Calculated properties

Q: What does PBE give for CoWOF6 [Cmc21, #36]?
A: The formation energy is -2.27 eV/atom.

Task: estimate the r2SCAN result for LiFeAs [P4/nmm, #129].
Answer: density 4.84 g/cm³ and cohesive energy 3.53 eV/atom

Q: What does r²SCAN+U give for CuMnMoO5 [C2/c, #15]?
A: The largest atomic moment is 4.17 μB, the magnetisation is 0.00 T and the lead of parallel spins over the best other order is -17.6 meV per magnetic atom.

Q: What does r²SCAN+rVV10 give for Mg2Al2SbN5 [Pna21]?
A: The density is 4.06 g/cm³, the energy above competing phases is 31 meV/atom and the cohesive energy is 4.79 eV/atom.

Q: What does r2SCAN give for VO [Pmmn]?
A: The largest atomic moment is 2.05 μB, the magnetisation is 0.00 T and the lead of parallel spins over the best other order is -455.4 meV per magnetic atom.

Q: What does r²SCAN+U give for Cs2KMoF6 [Fm-3m, #225]?
A: The volume is 19.6 Å³/atom.

Task: estimate the HSE06 result for Cs2KLaP2 [Ibam, #72].
Answer: calculated least direct gap 1.95 eV

Task: estimate the HSE06+D3 result for ZnAsO2Cl [P21, #4].
Answer: magnetic moment 0.00 μB/atom